Formula, Case, Functional, Remark, Result
interstitial Ru in amorphous Cu50Ta50, "relaxed from the largest voids, mean over sites", RPBE on r2SCAN geometries, not checked against measurements; a learned potential made the glass; other atoms move most in some hops, solution energy at the easiest hop's saddle against bulk Ru 1.04 eV
interstitial Rh in amorphous Ni60Nb40, "relaxed from the largest voids, mean over sites", RPBE on r2SCAN geometries, not checked against measurements; a learned potential made the glass; other atoms move most in some hops, solution energy at the easiest hop's saddle against bulk Rh 0.94 eV